Calculated properties

* trigonal SrBi2O6 (space group P-31m, no. 162), uniaxial [11-20] strain of +3%, laterally clamped: mBJ median ħω of optical transitions 7.531 eV
* MnCr2Co3 (space group C2/m): GGA-PBEsol (remark: without LO-TO splitting) highest phonon wavenumber at q = 0 (without LO–TO splitting) 301 cm-1
* BaTiSe3 (space group P3m1): GGA-PBEsol lowest optical phonon frequency at Γ (imaginary shown as negative) 77.85 cm-1
* tetragonal HfFe2Pd9 (space group P4/mmm, no. 123), +2% biaxial (110) strain at constant perpendicular cell length: HSE mean density of states in a window of roughly ±0.4 eV centred on EF 0.325 states/eV per atom, spin polarization near the Fermi level -16.16 %, largest atomic spin magnetic moment 3.914 Bohr magnetons